Calculated properties

crystal & symmetry & case & functional & remark & result \\
\hline
PdPtCd4Zn2 & Pmm2 & - & PBE & - & near-Fermi-level density of states (DOS, window half-width ≈ 0.4 eV) 0.351 states/eV per atom \\
MgZn2-type W$_{2}$Ni$_{3}$Si & - & - & LAK & - & near-Fermi-level density of states (DOS, window half-width ≈ 0.4 eV) 0.845 states/eV per atom \\
LCO & P4/mmm, No. 123 & - & PBEsol & - & near-Fermi-level density of states (DOS, window half-width ≈ 0.4 eV) 0.685 states/eV per atom; spin polarization around the Fermi energy -53.71 %; largest local magnetic moment (spin contribution) 1.932 μB \\
TaMo$_{2}$SnSe$_{4}$S$_{4}$ & #156 & - & PBE+D3(BJ) & - & near-Fermi-level density of states (DOS, window half-width ≈ 0.4 eV) 0.323 states/eV per atom; energy relative to the composition-weighted average of TaMo$_{2}$SnS$_{8}$ and TaMo$_{2}$SnSe$_{8}$ in their P$\bar{6}$m2 forms 3.336 meV/atom \\
Hf3Zr3Pd2Si8 & Pm & Al substituting for Si (site 3 of 8), 6.25% Al & PBE & - & near-Fermi-level density of states (DOS, window half-width ≈ 0.4 eV) 0.402 states/eV per atom \\
GeSi$_{4}$C & #156 & antimony substitutional on germanium, 1/4 substitution & r²SCAN & - & near-Fermi-level density of states (DOS, window half-width ≈ 0.4 eV) 0.114 states/eV per atom \\
Ag$_{2}$In$_{3}$ & #164 & - & PBEsol & - & near-Fermi-level density of states (DOS, window half-width ≈ 0.4 eV) 0.357 states/eV per atom \\
IrO2 & P42/mnm & - & PW91 & - & near-Fermi-level density of states (DOS, window half-width ≈ 0.4 eV) 0.469 states/eV per atom \\
RuBr$_{3}$ & #193 & tellurium substitutional on bromine, 1/18 substitution & PBE+D3(BJ) & - & near-Fermi-level density of states (DOS, window half-width ≈ 0.4 eV) 0.607 states/eV per atom \\
ordered TiSe$_{0.5}$S$_{0.5}$ & #44 & tellurium substitutional on selenium, 12.5% Te substitution & SCAN & - & near-Fermi-level density of states (DOS, window half-width ≈ 0.4 eV) 0.304 states/eV per atom \\
BaSr$_{3}$Cu$_{2}$O$_{6}$ & #5 & lithium substitutional on copper (site 1 of 2), 25% Li substitution & r²SCAN & - & near-Fermi-level density of states (DOS, window half-width ≈ 0.4 eV) 0.129 states/eV per atom \\
Si$_{4}$C$_{3}$Ge & #38 & boron substitutional on carbon (site 1 of 2), 8.33% B substitution & r²SCAN & - & near-Fermi-level density of states (DOS, window half-width ≈ 0.4 eV) 0.072 states/eV per atom \\
bilayer iridate Sr$_{3}$Ir$_{2}$O$_{7}$ & #68 & neutral oxygen-site vacancy (site 1 of 3), 48-atom supercell & r²SCAN & doubtful & near-Fermi-level density of states (DOS, window half-width ≈ 0.4 eV) 0.510 states/eV per atom \\
NbMo$_{2}$TiN$_{4}$ & #10 & tungsten substitutional on molybdenum (site 2 of 2), 25% W substitution & r²SCAN & - & near-Fermi-level density of states (DOS, window half-width ≈ 0.4 eV) 0.328 states/eV per atom \\
Se3S & Im-3m & - & r2SCAN+D4 & - & near-Fermi-level density of states (DOS, window half-width ≈ 0.4 eV) 0.477 states/eV per atom; shear modulus (VRH average) 11.39 GPa; Young's modulus (Voigt–Reuss–Hill average) 32.69 GPa; polycrystalline Poisson's ratio ν (Hill average) 0.435 \\
Si$_{2}$CGe & #160 & gallium substitutional on silicon (next to 4 C), 1/16 substitution & PBE & - & near-Fermi-level density of states (DOS, window half-width ≈ 0.4 eV) 0.151 states/eV per atom \\
VMoO2 & P-3m1 & - & WC & doubtful & near-Fermi-level density of states (DOS, window half-width ≈ 0.4 eV) 0.588 states/eV per atom \\
Al3GaTe3Se & Immm & - & PBEsol & - & near-Fermi-level density of states (DOS, window half-width ≈ 0.4 eV) 0.368 states/eV per atom \\
Hf2Ti2C3N & R3m & - & PBE & - & near-Fermi-level density of states (DOS, window half-width ≈ 0.4 eV) 0.194 states/eV per atom \\
NbTiSiGe & #47 & tantalum substitutional on niobium (site 1 of 2), 25% Ta substitution & optB88-vdW & - & near-Fermi-level density of states (DOS, window half-width ≈ 0.4 eV) 0.514 states/eV per atom \\
fcc Cu & - & manganese substitutional, 1/27 substitution & PBE & - & near-Fermi-level density of states (DOS, window half-width ≈ 0.4 eV) 0.341 states/eV per atom; spin polarization around the Fermi energy -14.86 %; net μ$_{spin}$ per cell 3.501 μB; largest local magnetic moment (spin contribution) 3.576 μB \\
Rh$_{3}$Co$_{7}$Ru$_{2}$ & #150 & - & PBEsol & - & near-Fermi-level density of states (DOS, window half-width ≈ 0.4 eV) 1.375 states/eV per atom; spin polarization around the Fermi energy 3.49 %; largest local magnetic moment (spin contribution) 1.352 μB; energy relative to the composition-weighted average of RhCo$_{3}$ and RhRu$_{3}$ in their P$\bar{6}$m2 forms 55.95 meV/atom \\
TiWCu4 & F-43m & - & PBEsol & - & near-Fermi-level density of states (DOS, window half-width ≈ 0.4 eV) 1.183 states/eV per atom; spin polarization around the Fermi energy -7.88 %; largest local magnetic moment (spin contribution) 0.469 μB \\
HfTiNbN$_{3}$ & #5 & - & revPBE & - & near-Fermi-level density of states (DOS, window half-width ≈ 0.4 eV) 0.373 states/eV per atom \\